Q: What does DFT (r2SCAN) give for Th3SnO8 (space group P2/c)?
A: The shear modulus is 86 GPa and the Young's modulus is 222 GPa.

Task: estimate the Eliashberg theory (on r²SCAN's linear response, with PBEsol's spin-orbit correction) result for YAu2Al2 (space group P4/nmm) (spin-orbit: if heavy).
Answer: superconducting temperature by isotropic Eliashberg theory 0.5 K, superconducting temperature by anisotropic Eliashberg theory in r2SCAN, with any correction for spin-orbit coupling 0.5 K, electron-phonon coupling λ 0.45, logarithmic mean energy of the phonons that couple in r2SCAN, with any correction for spin-orbit coupling 11.4 meV, Sommerfeld coefficient γ in r2SCAN, with any correction for spin-orbit coupling 6.99 mJ/(mol K²) and London penetration depth without defects in r2SCAN, with any correction for spin-orbit coupling 47 nm